Computed values

Calculations on a Zn atom (bonded to 4 O at 1.89 to 2.06 Å) in InGaZnO4 in a low-density amorphous state at 5.53 g/cm³ (undefected host, quenched structure no. 1) with HSE06 on r²SCAN geometries (remark: such values missed their lab check; a learned potential made the glass) yield a ⁶⁷Zn C_Q of -24.1 MHz.